[r²SCAN+rVV10] amorphous SiO2 with 4.1 OH per nm², band of the Si-O stretch of O bonded to Hf and Si (one mode per cell) at the reacting site after the step O-H* + Hf(NEtMe)4 → O-Hf(NEtMe)3* + HNEtMe, 1.5 nm² cell (remark: one small patch, and a learned potential made the glass; the product may have lower forms): share of the named motion in the band = 45 %